DFT results

CaPd$_{2}$Sc$_{2}$ (space group #127), (100) facet, 11.7 Å film by HISS => computed bandgap energy 0.00 eV
K$_{2}$Li$_{2}$Se$_{4}$Ti (space group #21) by hybrid DFT (HSE06) => computed bandgap energy 2.80 eV